First-principles data

clean Si(001)-(2×1) surface, reaction GeH3CH3(g) → GeH2CH3* + H* (dissociative adsorption) at facing atoms of two dimer rows (bare Si and bare Si), 2.36 nm² supercell by r2SCAN+rVV10 (remark: the saddle may be that of another motion) -> TS distance between the Ge and Si atoms that become bonded 3.41 Å, TS distance between the H and Si atoms that become bonded 1.71 Å, d(Ge–H) at the TS (bond cleaved) 1.68 Å, lower bound on the imaginary frequency of the transition state 33 1/cm